Calculated properties

cubic Al2Mn (space group No. 225) by PET-OMat-S (machine-learned potential) -> polycrystalline shear modulus in the Voigt-Reuss-Hill approximation 42.10 GPa, E_Hill 108.8 GPa, elastic stiffness constant C11 126.0 GPa, elastic stiffness constant C12 68.14 GPa, elastic stiffness constant C44 54.18 GPa, Poisson's ratio from the Hill-averaged bulk and shear moduli 0.292